VHf2WC4 [Pmmm] by mBEEF -> calculated bandgap energy 0.00 eV
YPd$_{2}$Al [P6$_{3}$/mmc, hexagonal], at a pressure of 12 GPa by r2SCAN+SOC -> calculated bandgap energy 0.00 eV